DFT results

Crystal & Space group & System & Functional & Result \\
\hline
Y₂Pt₃AlGe₄ & P4̄m2, #115 & silicon replacing germanium (site 3 of 3), substitution level 1/16 & DFT (PBEsol) & N(E) within ~0.4 eV of EF 0.280 states/eV per atom \\
La₂Y₂Sc₂O₉ & Cm, #8 & - & DFT-LDA & theoretical largest Eg near the Fermi energy 3.682 eV; theoretical energy gap between occupied and unoccupied states 3.682 eV \\